Calculated properties

Within rev-vdW-DF2, Y4AsBi2Sb (space group Cmmm) (remark: doubtful: it includes the strain energy of another functional's geometry) is found to have an excess enthalpy over a mechanical mixture of Cmmm Y4AsSb3 and Cmmm Y4AsBi3 of 11.78 meV/atom. Within rev-vdW-DF2, Y4AsBiSb2 (space group Cmmm) (remark: doubtful: it includes the strain energy of another functional's geometry) is found to have an excess enthalpy over a mechanical mixture of Cmmm Y4AsSb3 and Cmmm Y4AsBi3 of -7.099 meV/atom.